Simulation summary

AgRu2Y3 in #123 by r2SCAN (remark: metallic, and in good metals electrons carry most of the heat) -> B/G 2.26, v_l 4.40 km/s, transverse sound velocity 2.32 km/s, average sound velocity 2.60 km/s, θ_Debye 280 K, κ_ph,min 0.66 W/m·K
AuMgCa in #129 by r2SCAN (remark: metallic, and in good metals electrons carry most of the heat) -> B/G 2.43, v_l 3.64 km/s, transverse sound velocity 1.87 km/s, average sound velocity 2.10 km/s, θ_Debye 217 K, κ_ph,min 0.49 W/m·K
BaCa3Ir in Pm-3m by r2SCAN (remark: metallic, and in good metals electrons carry most of the heat) -> B/G 1.88, v_l 3.59 km/s, transverse sound velocity 2.00 km/s, average sound velocity 2.23 km/s, θ_Debye 200 K, κ_ph,min 0.38 W/m·K
Ni2Y3 in #65 by r2SCAN (remark: metallic, and in good metals electrons carry most of the heat) -> B/G 3.10, v_l 4.08 km/s, transverse sound velocity 1.94 km/s, average sound velocity 2.18 km/s, θ_Debye 229 K, κ_ph,min 0.55 W/m·K
copper germanate (CuGeO3) in #14 by r2SCAN -> B/G 2.45, v_l 6.83 km/s, transverse sound velocity 3.51 km/s, average sound velocity 3.93 km/s, θ_Debye 540 K, κ_ph,min 1.6 W/m·K
ScAsSe in #62 by r2SCAN -> B/G 1.65, v_l 5.24 km/s, transverse sound velocity 3.03 km/s, average sound velocity 3.37 km/s, θ_Debye 371 K, κ_ph,min 0.86 W/m·K
Ru2Sm3Ge2 in #57 by r2SCAN (remark: metallic, and in good metals electrons carry most of the heat) -> B/G 2.48, v_l 4.19 km/s, transverse sound velocity 2.15 km/s, average sound velocity 2.40 km/s, θ_Debye 257 K, κ_ph,min 0.61 W/m·K
MoNb3SeS7 in #160 by r²SCAN+rVV10 (remark: metallic, and in good metals electrons carry most of the heat) -> B/G 1.73, v_l 4.44 km/s, transverse sound velocity 2.53 km/s, average sound velocity 2.82 km/s, θ_Debye 311 K, κ_ph,min 0.73 W/m·K
Mn2LaGeP in #107 by r2SCAN (remark: metallic, and in good metals electrons carry most of the heat) -> B/G 1.35, v_l 4.85 km/s, transverse sound velocity 2.96 km/s, average sound velocity 3.27 km/s, θ_Debye 367 K, κ_ph,min 0.85 W/m·K
BaMg5Al2 in Immm by r2SCAN (remark: metallic, and in good metals electrons carry most of the heat) -> B/G 1.45, v_l 5.38 km/s, transverse sound velocity 3.22 km/s, average sound velocity 3.57 km/s, θ_Debye 357 K, κ_ph,min 0.74 W/m·K
NaFe3S2O14H6 in #5 by r²SCAN+U -> B/G 1.48, v_l 6.02 km/s, transverse sound velocity 3.59 km/s, average sound velocity 3.98 km/s, θ_Debye 552 K, κ_ph,min 1.6 W/m·K
ThCr2Si2-type Zn2BaP2 by r2SCAN -> B/G 1.83, v_l 4.52 km/s, transverse sound velocity 2.54 km/s, average sound velocity 2.82 km/s, θ_Debye 304 K, κ_ph,min 0.70 W/m·K
IrSe2F in #12 by r2SCAN -> B/G 2.08, v_l 3.98 km/s, transverse sound velocity 2.15 km/s, average sound velocity 2.40 km/s, θ_Debye 269 K, κ_ph,min 0.65 W/m·K
Ag2Pd3Y2 in #12 by r2SCAN (remark: metallic, and in good metals electrons carry most of the heat) -> B/G 2.79, v_l 4.11 km/s, transverse sound velocity 2.02 km/s, average sound velocity 2.27 km/s, θ_Debye 254 K, κ_ph,min 0.64 W/m·K
Mg4YS5 in #139 by r2SCAN (remark: metallic, and in good metals electrons carry most of the heat) -> B/G 1.78, v_l 6.70 km/s, transverse sound velocity 3.79 km/s, average sound velocity 4.22 km/s, θ_Debye 474 K, κ_ph,min 1.1 W/m·K
Zn7Mg2La3 in #166 by r2SCAN (remark: metallic, and in good metals electrons carry most of the heat) -> B/G 3.74, v_l 3.59 km/s, transverse sound velocity 1.60 km/s, average sound velocity 1.80 km/s, θ_Debye 195 K, κ_ph,min 0.50 W/m·K